1. S4 Sn3 Te2, two-dimensional crystal: TPSS electron affinity (EA) 5.2 eV
2. Al2 In3 P1 Sb4 (Cm, #8), (010) slab, 6.6 Å film: GGA-PBEsol electron affinity (EA) 4.7 eV
3. Ba1 F1 Sb1 Se2 (P2₁/c, #14), two-dimensional crystal, 2 layers: rev-vdW-DF2 electron affinity (EA) 4.5 eV
4. Cl4 Cu2 Zn1 (I4̄2m, #121), (101) slab, 4.7 Å film: SOGGA electron affinity (EA) 3.4 eV
5. ilmenite-type ZnSnO₃ (R3̄, #148), (112̄0) slab, 10.6 Å film: r²SCAN (remark: doubtful: the cell isn't fully relaxed) electron affinity (EA) 5.3 eV
6. Ga1 Mg1 N1 O1 (Pca2₁, #29), (100) slab, 8.4 Å film: HSE electron affinity (EA) 2.8 eV
7. Cd1 Cu2 Se3 Si1 Te1 (Cm, #8), (010) slab, 8.2 Å film: rev-vdW-DF2 electron affinity (EA) 4.3 eV
8. TlHBr2 (I4/mcm), (100) surface, 14.7 Å film: DFT-LDA electron affinity (EA) 3.7 eV